- Al3 As1 Ga2 P4 (Cm, no. 8), (010) surface plane, 7.8 Å film: DFT-PBEsol ionization potential 5.5 eV
- Ba2SbI (P3m1): DFT-PBEsol lattice constant a 5.083 Å, lattice constant c 9.055 Å
- Bi2Sb4Te9, neutral Te vacancy (site 8 of 9) in a sheet, 30-atom cell: LAK (remark: doubtful) ionization potential 4.9 eV
- Ge1 N4 Si2 (P21/m, no. 11), (010) surface plane, 5.9 Å film: DFT-PBEsol surface energy 2.5 J/m²